Simulation summary

Crystal & Space group & Case & Functional & Volume [A^3/atom] \\
\hline
Cu₅Co₃ & P6̄m2 & - & PBE & 12.6 \\
Sc₂S₂Se & I4̄m2 & - & WC & 23.7 \\
CoCu₃ & Pmmm & - & MEAM (force field) & 11.8 \\
rocksalt hafnium carbide & Fm3̄m & at 5 GPa & PBEsol & 12.0 \\